DFT results

formula & space group & theory & elastic constant C44 [GPa] & Poisson's ratio (Hill average) & longitudinal speed of sound in a polycrystal [km/s] & transverse speed of sound in a polycrystal [km/s] & elastic Debye temperature [K] \\
\hline
hexagonal HfNbN2 & P-6m2 & SevenNet-0 (machine-learned potential) & 117.0 & 0.352 & 6.162 & 2.943 & 439.8 \\